{"formula": "CaMg₅Se₆", "sg": "C2/m, no. 12", "case": "pressurized to 8 GPa", "xc": "r2SCAN", "maximum distance from Mg to its first-shell neighbors [Å]": 2.701, "relative volume variation [%]": -9.788}
{"formula": "wolframite-type MgWO4", "sg": "P2/c", "case": "-0.8% biaxial strain in the (001) plane", "xc": "r2SCAN", "maximum distance from Mg to its first-shell neighbors [Å]": 2.134, "lattice strain perpendicular to the (001) planes [%]": 0.543}
{"formula": "CaMg₂CdO₄", "sg": "Cmmm, no. 65", "case": "+1.5% isotropic strain within the (001) plane", "xc": "r2SCAN", "maximum distance from Mg to its first-shell neighbors [Å]": 2.303, "lattice strain perpendicular to the (001) planes [%]": -0.921}
{"formula": "MgY₄Se₇", "sg": "Cm, no. 8", "case": "+1% uniaxial deformation along [010]", "xc": "PBEsol", "maximum distance from Mg to its first-shell neighbors [Å]": 2.763, "mean strain normal to the load axis [%]": -0.265}
{"formula": "ordered Mg₀.₅Zn₀.₅PbBr₄", "sg": "C2/m, no. 12", "case": "-4.5% uniaxial deformation along [010]", "xc": "r²SCAN+D3(BJ)", "maximum distance from Mg to its first-shell neighbors [Å]": 2.716, "mean strain normal to the load axis [%]": 0.982}
{"formula": "ordered Mg₀.₅Zn₀.₅O", "sg": "Pmn2₁, no. 31", "case": "+1.6% isotropic strain within the (001) plane", "xc": "r2SCAN", "maximum distance from Mg to its first-shell neighbors [Å]": 1.992, "lattice strain perpendicular to the (001) planes [%]": -2.555}
{"formula": "MgP₄ (magnesium tetraphosphide)", "sg": "P2₁/c, no. 14", "case": "pressurized to 7.5 GPa", "xc": "r2SCAN", "maximum distance from Mg to its first-shell neighbors [Å]": 2.733, "relative volume variation [%]": -9.136}
{"formula": "ordered BaMg₀.₅Cd₁.₅Ge₂", "sg": "C222, no. 21", "case": "+1% isotropic strain within the (001) plane", "xc": "r2SCAN", "maximum distance from Mg to its first-shell neighbors [Å]": 2.776, "lattice strain perpendicular to the (001) planes [%]": -0.804}
{"formula": "wurtzite-derived Mg₂PN₃", "xc": "r2SCAN", "maximum distance from Mg to its first-shell neighbors [Å]": 2.139}
{"formula": "ordered Mg₀.₅Cd₀.₅S₀.₅Se₀.₅", "sg": "Pmm2, no. 25", "case": "pressurized to 1.5 GPa", "xc": "r2SCAN", "maximum distance from Mg to its first-shell neighbors [Å]": 2.536, "relative volume variation [%]": -2.517}
{"formula": "BeMg₃Te₄", "sg": "Cm, no. 8", "case": "-1% uniaxial deformation along [010]", "xc": "r2SCAN", "maximum distance from Mg to its first-shell neighbors [Å]": 2.852, "mean strain normal to the load axis [%]": 0.273}
{"formula": "ordered Mg₀.₅Zn₀.₅Te", "sg": "Pmc2₁, no. 26", "xc": "r2SCAN", "maximum distance from Mg to its first-shell neighbors [Å]": 2.801}